First-principles data

Within DFT (r2SCAN), a Ga atom (bonded to 5 O; 2.69 Å from the defect) at interstitial H (charge +1; as a hydroxyl; nearest metals Ga at 2.3 Å, Ga at 2.4 Å, Ga at 2.5 Å, Ga at 2.7 Å and Ga at 3.1 Å) in amorphous Ga2O3 (remark: not checked against measurements; a learned potential made the glass; without the cell's charged background, about 0.2 eV higher per unit of positive charge; with the core hole its sign may differ) is found to have a Ga 1s binding energy shift in the initial-state approximation, relative to the Ga mean in the pristine film of 0.16 eV and an initial-state Ga 1s core-level shift (CLS) from the same atom's binding energy in the pristine structure of 0.07 eV.
A Ga atom (bonded to 5 O; 3.18 Å from the defect) at an O vacancy holding one H (charge -1; as H on metal; the missing O was bonded to 1 Ga and 3 Zn; nearest metals Ga at 1.6 Å, Zn at 1.6 Å, Ga at 2.0 Å, Ga at 3.2 Å and Ga at 3.3 Å) in amorphous 1:3:2 indium-gallium-zinc oxide was studied in DFT (r2SCAN) (remark: not checked against measurements; a learned potential made the glass; it may ionize in a larger cell; metals trap two of the electrons, and in HSE06 such forms are almost never as stable as charge +1; without the cell's charged background, about 0.2 eV higher per unit of positive charge; with the core hole its sign may differ), where its Ga 1s binding energy shift in the initial-state approximation, relative to the Ga mean in the pristine film equals -0.17 eV and its initial-state Ga 1s core-level shift (CLS) from the same atom's binding energy in the pristine structure equals -0.14 eV.
A Ga atom (neighbours O at 1.83, 1.89 and 1.89 Å; H at 1.62 Å; nearest metal Zn at 3.13 Å; 1.62 Å from the defect) at an O vacancy holding one H (charge -1; as H on metal; the missing O was bonded to 1 In, 1 Ga and 1 Zn; nearest metals Ga at 1.8 Å, Zn at 2.1 Å, In at 2.7 Å, In at 3.0 Å and Zn at 3.0 Å) in amorphous 5:1:6 indium-gallium-zinc oxide was studied in DFT (r2SCAN) (remark: not checked against measurements; a learned potential made the glass; it may ionize in a larger cell; metals trap two of the electrons, and in HSE06 such forms are almost never as stable as charge +1; includes a lasting rearrangement of the glass; without the cell's charged background, about 0.2 eV higher per unit of positive charge; with the core hole its sign may differ), where its Ga 1s binding energy shift in the initial-state approximation, relative to the Ga mean in the pristine film equals 0.72 eV and its initial-state Ga 1s core-level shift (CLS) from the same atom's binding energy in the pristine structure equals 0.61 eV.
A Ga atom (bonded to 4 O; 3.80 Å from the defect) at interstitial H (charge +1; as a hydroxyl; nearest metals Zn at 2.2 Å, Ga at 2.5 Å, Ga at 2.8 Å, Zn at 2.8 Å and In at 3.0 Å) in amorphous 3:1:2 indium-gallium-zinc oxide was studied in DFT (r2SCAN) (remark: not checked against measurements; a learned potential made the glass; without the cell's charged background, about 0.2 eV higher per unit of positive charge; with the core hole its sign may differ), where its Ga 1s binding energy shift in the initial-state approximation, relative to the Ga mean in the pristine film equals -0.31 eV and its initial-state Ga 1s core-level shift (CLS) from the same atom's binding energy in the pristine structure equals 0.07 eV.
Within DFT (r2SCAN), a Ga atom (bonded to 4 O; 3.70 Å from the defect) at an O vacancy (charge +2; the missing O was bonded to 1 Ga and 2 Zn; nearest metals Zn at 2.0 Å, Ga at 2.1 Å, Zn at 2.3 Å, In at 3.5 Å and Ga at 3.6 Å) in amorphous 4:2:3 indium-gallium-zinc oxide (remark: not checked against measurements; a learned potential made the glass; without the cell's charged background, about 0.2 eV higher per unit of positive charge; with the core hole its sign may differ) is found to have a Ga 1s binding energy shift in the initial-state approximation, relative to the Ga mean in the pristine film of -0.16 eV and an initial-state Ga 1s core-level shift (CLS) from the same atom's binding energy in the pristine structure of 0.11 eV.
A Ga atom (bonded to 5 O; 3.54 Å from the defect) at an O vacancy holding one H (charge +1; as H on metal; the missing O was bonded to 1 Ga and 3 Zn; nearest metals Ga at 1.7 Å, Zn at 1.9 Å, Zn at 2.5 Å, Zn at 2.6 Å and Zn at 3.2 Å) in amorphous 1:1:4 indium-gallium-zinc oxide was studied in DFT (r2SCAN) (remark: not checked against measurements; a learned potential made the glass; includes a lasting rearrangement of the glass; without the cell's charged background, about 0.2 eV higher per unit of positive charge; with the core hole its sign may differ), where its Ga 1s binding energy shift in the initial-state approximation, relative to the Ga mean in the pristine film equals -0.11 eV and its initial-state Ga 1s core-level shift (CLS) from the same atom's binding energy in the pristine structure equals -0.01 eV.
A Ga atom (bonded to 4 O; 3.34 Å from the defect) at interstitial H (charge +1; as a hydroxyl; nearest metals Ga at 2.4 Å, In at 2.7 Å, In at 2.8 Å, Ga at 3.1 Å and Ga at 3.3 Å) in a-InGaO (In:Ga = 1:1) was studied in DFT (r2SCAN) (remark: not checked against measurements; a learned potential made the glass; without the cell's charged background, about 0.2 eV higher per unit of positive charge; with the core hole its sign may differ), where its Ga 1s binding energy shift in the initial-state approximation, relative to the Ga mean in the pristine film equals 0.19 eV and its initial-state Ga 1s core-level shift (CLS) from the same atom's binding energy in the pristine structure equals -0.01 eV.
Within DFT (r2SCAN), a Ga atom (bonded to 5 O; to 4 O without the defect; 3.65 Å from the defect) at an O vacancy holding one H (charge -1; as H on metal; the missing O was bonded to 1 In, 1 Ga and 2 Zn; nearest metals Ga at 1.2 Å, Ga at 1.7 Å, Ga at 2.8 Å, Zn at 3.0 Å and In at 3.3 Å) in a-InGaZnO4 cooled at a rate of 3 × 10¹² K/s (remark: not checked against measurements; a learned potential made the glass; it may ionize in a larger cell; metals trap two of the electrons, and in HSE06 such forms are almost never as stable as charge +1; without the cell's charged background, about 0.2 eV higher per unit of positive charge; with the core hole its sign may differ) is found to have a Ga 1s binding energy shift in the initial-state approximation, relative to the Ga mean in the pristine film of 0.12 eV and an initial-state Ga 1s core-level shift (CLS) from the same atom's binding energy in the pristine structure of 0.02 eV.
A Ga atom (bonded to 4 O; 3.86 Å from the defect) at interstitial H (charge -1; as a hydroxyl; nearest metals Ga at 2.4 Å, Zn at 2.4 Å, Zn at 2.7 Å, Zn at 3.1 Å and Zn at 3.2 Å) in a-GaZnO (Ga:Zn = 1:1) was studied in DFT (r2SCAN) (remark: not checked against measurements; a learned potential made the glass; metals trap two of the electrons, and in HSE06 such forms are almost never as stable as charge +1; includes a lasting rearrangement of the glass; without the cell's charged background, about 0.2 eV higher per unit of positive charge; with the core hole its sign may differ), where its Ga 1s binding energy shift in the initial-state approximation, relative to the Ga mean in the pristine film equals -0.24 eV and its initial-state Ga 1s core-level shift (CLS) from the same atom's binding energy in the pristine structure equals -0.04 eV.
A Ga atom (bonded to 4 O; 3.17 Å from the defect) at interstitial H (charge -1; as a hydroxyl; nearest metals Ga at 2.3 Å, Zn at 2.3 Å, In at 2.6 Å, Ga at 2.8 Å and Ga at 3.0 Å) in amorphous 1:2:1 indium-gallium-zinc oxide was studied in DFT (r2SCAN) (remark: not checked against measurements; a learned potential made the glass; it may ionize in a larger cell; metals trap two of the electrons, and in HSE06 such forms are almost never as stable as charge +1; without the cell's charged background, about 0.2 eV higher per unit of positive charge; with the core hole its sign may differ), where its Ga 1s binding energy shift in the initial-state approximation, relative to the Ga mean in the pristine film equals -0.20 eV and its initial-state Ga 1s core-level shift (CLS) from the same atom's binding energy in the pristine structure equals -0.18 eV.
Within DFT (r2SCAN), a Ga atom (bonded to 4 O; 3.69 Å from the defect) at an O vacancy holding two H (charge 0; as two H on metals; the missing O was bonded to 1 In and 3 Ga; nearest metals Ga at 2.1 Å, Ga at 2.1 Å, In at 2.3 Å, Ga at 2.8 Å and In at 3.5 Å) in amorphous In-Ga oxide (In:Ga = 1:5) (remark: not checked against measurements; a learned potential made the glass; with the core hole its sign may differ) is found to have a Ga 1s binding energy shift in the initial-state approximation, relative to the Ga mean in the pristine film of 0.01 eV and an initial-state Ga 1s core-level shift (CLS) from the same atom's binding energy in the pristine structure of -0.16 eV.
A Ga atom (bonded to 4 O; 3.17 Å from the defect) at interstitial H (charge +1; as a hydroxyl; nearest metals Ga at 2.5 Å, In at 2.7 Å, Ga at 2.9 Å, Ga at 3.2 Å and In at 3.2 Å) in amorphous In-Ga oxide (In:Ga = 3:1) was studied in DFT (r2SCAN) (remark: not checked against measurements; a learned potential made the glass; without the cell's charged background, about 0.2 eV higher per unit of positive charge; with the core hole its sign may differ), where its Ga 1s binding energy shift in the initial-state approximation, relative to the Ga mean in the pristine film equals 0.38 eV and its initial-state Ga 1s core-level shift (CLS) from the same atom's binding energy in the pristine structure equals 0.09 eV.
A Ga atom (bonded to 6 O; 2.80 Å from the defect) at interstitial H (charge -1; as a hydroxyl; nearest metals Ga at 2.4 Å, Ga at 2.4 Å, Ga at 2.4 Å, Ga at 2.5 Å and Ga at 2.8 Å) in amorphous In-Ga-Zn oxide (In:Ga:Zn = 1:4:1) was studied in DFT (r2SCAN) (remark: not checked against measurements; a learned potential made the glass; it may ionize in a larger cell; metals trap two of the electrons, and in HSE06 such forms are almost never as stable as charge +1; without the cell's charged background, about 0.2 eV higher per unit of positive charge; with the core hole its sign may differ), where its Ga 1s binding energy shift in the initial-state approximation, relative to the Ga mean in the pristine film equals -0.09 eV and its initial-state Ga 1s core-level shift (CLS) from the same atom's binding energy in the pristine structure equals -0.21 eV.
Within DFT (r2SCAN), a Ga atom (bonded to 4 O; 3.95 Å from the defect) at interstitial H (charge +1; as a hydroxyl; nearest metals Ga at 2.4 Å, Zn at 2.5 Å, Zn at 2.5 Å, Zn at 2.6 Å and Zn at 2.8 Å) in a-GaZnO (Ga:Zn = 1:2) (remark: not checked against measurements; a learned potential made the glass; includes a lasting rearrangement of the glass; without the cell's charged background, about 0.2 eV higher per unit of positive charge; with the core hole its sign may differ) is found to have a Ga 1s binding energy shift in the initial-state approximation, relative to the Ga mean in the pristine film of 0.19 eV and an initial-state Ga 1s core-level shift (CLS) from the same atom's binding energy in the pristine structure of -0.01 eV.
A Ga atom (bonded to 4 O; 2.52 Å from the defect) at an O vacancy holding one H (charge +1; as H on metal; the missing O was bonded to 2 Ga and 1 Zn; nearest metals Ga at 1.8 Å, Zn at 1.9 Å, Ga at 2.6 Å, Ga at 2.7 Å and Ga at 3.7 Å) in amorphous 2:1:1 indium-gallium-zinc oxide was studied in DFT (r2SCAN) (remark: not checked against measurements; a learned potential made the glass; without the cell's charged background, about 0.2 eV higher per unit of positive charge; with the core hole its sign may differ), where its Ga 1s binding energy shift in the initial-state approximation, relative to the Ga mean in the pristine film equals 0.84 eV and its initial-state Ga 1s core-level shift (CLS) from the same atom's binding energy in the pristine structure equals 0.55 eV.
Within DFT (r2SCAN), a Ga atom (neighbours O at 1.87, 1.88, 1.90 and 1.98 Å; nearest metal Zn at 3.05 Å) in amorphous 4:1:1 indium-gallium-zinc oxide (defect-free, quenched sample 1) (remark: not checked against measurements; a learned potential made the glass) is found to have a Ga 1s binding energy shift in the initial-state approximation, relative to the Ga mean in the pristine film of 0.36 eV.
Within DFT (r2SCAN), a Ga atom (bonded to 4 O; 3.91 Å from the defect) at interstitial H (charge -1; as H on metal; nearest metals Zn at 1.7 Å, In at 1.9 Å, Ga at 2.9 Å, Zn at 3.4 Å and Zn at 3.5 Å) in amorphous In-Ga-Zn oxide (In:Ga:Zn = 1:1:2) (remark: not checked against measurements; a learned potential made the glass; usually not the lowest form at this charge; without the cell's charged background, about 0.2 eV higher per unit of positive charge; with the core hole its sign may differ) is found to have a Ga 1s binding energy shift in the initial-state approximation, relative to the Ga mean in the pristine film of 0.70 eV and an initial-state Ga 1s core-level shift (CLS) from the same atom's binding energy in the pristine structure of 0.12 eV.
A Ga atom (bonded to 5 O; to 4 O without the defect; 2.49 Å from the defect) at interstitial H (charge -1; as a hydroxyl; nearest metals Zn at 2.5 Å, Ga at 2.5 Å, In at 2.6 Å, Zn at 2.6 Å and Zn at 2.9 Å) in amorphous 1:3:6 indium-gallium-zinc oxide was studied in DFT (r2SCAN) (remark: not checked against measurements; a learned potential made the glass; metals trap two of the electrons, and in HSE06 such forms are almost never as stable as charge +1; includes a lasting rearrangement of the glass; without the cell's charged background, about 0.2 eV higher per unit of positive charge; with the core hole its sign may differ), where its Ga 1s binding energy shift in the initial-state approximation, relative to the Ga mean in the pristine film equals 0.08 eV and its initial-state Ga 1s core-level shift (CLS) from the same atom's binding energy in the pristine structure equals -0.23 eV.
Within DFT (r2SCAN), a Ga atom (bonded to 4 O; to 5 O without the defect; 3.69 Å from the defect) at an O vacancy (charge +2; the missing O was bonded to 3 Ga and 1 Zn; nearest metals Ga at 1.9 Å, Zn at 2.4 Å, Ga at 2.4 Å, Ga at 2.5 Å and Ga at 3.2 Å) in a-GaZnO (Ga:Zn = 5:1) (remark: not checked against measurements; a learned potential made the glass; without the cell's charged background, about 0.2 eV higher per unit of positive charge; with the core hole its sign may differ) is found to have a Ga 1s binding energy shift in the initial-state approximation, relative to the Ga mean in the pristine film of 0.20 eV and an initial-state Ga 1s core-level shift (CLS) from the same atom's binding energy in the pristine structure of -0.08 eV.